Calculated properties

amorphous InGaZnO4, O atom (bonded to 1 Ga and 3 Zn; 3.83 Å from the defect) at an O vacancy holding one H (charge -1; as H on metal; the missing O was bonded to 2 In, 1 Ga and 1 Zn; nearest metals In at 1.8 Å, Zn at 1.9 Å, Ga at 2.3 Å, In at 2.6 Å and Zn at 3.0 Å) by r2SCAN (remark: such values missed their lab check; a learned potential made the glass; it may ionize in a larger cell; metals trap two of the electrons, and in HSE06 such forms are almost never as stable as charge +1) => quadrupole coupling C_Q of ¹⁷O 4.99 MHz, field-gradient asymmetry η 0.60